Simulation summary

Compound & Space group & Case & Theory & Mean NN distance [Å] & Film thickness (nucleus to nucleus) [Å] & Closest atom–atom distance [Å] \\
\hline
6R-calcium disilicide(11$\bar{2}$0) slab & - & 7.7 Å film & DFT-PBEsol & 2.508 & 6.297 & 2.275 \\
Co$_{3}$Cu$_{3}$Al$_{2}$(10$\bar{1}$0) slab & R$\bar{3}$m & 3.5 Å film & DFT-PBEsol & 2.324 & 3.188 & 2.256 \\